DFT results

- Zr2AlN in R-3m: BLYP volume 17 Å³/atom
- Cs2VI3F in Immm, +1% uniaxial strain along [010]: DFT (LDA) density of states within about 0.2 eV of the Fermi level 0.460 states/eV per atom, spin polarisation near the Fermi level 100 %, largest spin moment on one atom 2.901 μB
- MgHg3STe3 in Amm2: DFT (r2SCAN) calculated band gap 0.0 eV
- MoSe3 in Pnma: DFT (LDA) (remark: doubtful: it relaxed to a cell whose proportions differ from the given one's by over 8%) volume 24 Å³/atom